First-principles data

formula, symmetry, system, method, remark, result, measured
Al2GaP3, "I-4m2, no. 119", -, r²SCAN, -, bulk modulus 90 GPa, -
AlPt, "R-3m, no. 166", -, MEAM (force field), -, shear modulus (Hill average) 46.58 GPa; Young's modulus (Hill average) 130.2 GPa; energy relative to the P213 structure 32.01 meV/atom; Poisson's ratio (Hill average) 0.398; longitudinal speed of sound in a polycrystal 4.691 km/s; transverse speed of sound in a polycrystal 1.930 km/s, -
Li2MgSiO4, "P-3m1, no. 164", -, rigid-ion Morse (force field), without LO-TO splitting, highest zone-center phonon 1453 cm⁻¹, -
HfZrN2, "P4/mmm, no. 123", cell parameters taken from ZrTiN2, WC, -, density of states within about 0.2 eV of the Fermi level 0.290 states/eV per atom; mean Fermi velocity 10.57 10⁵ m/s, -
wurtzite ZnS, P63mc, started as wurtzite, PBE0@PBE, -, calculated smallest direct gap 3.973 eV, "band gap 3.91 eV (2H, 2 K, gap at Gamma)"
TaNb2VO10, Pm, at 3 GPa, PET-OMAD-S (machine-learned potential), -, volume 12.5 Å³ per atom, -
SnSSe, -, two-dimensional structure, HSE06@PBE, -, ionization energy 6.60 eV, -
GeSi2, "I-4m2, no. 119", -, HSE06@PBE, -, calculated band gap 1.07 eV, -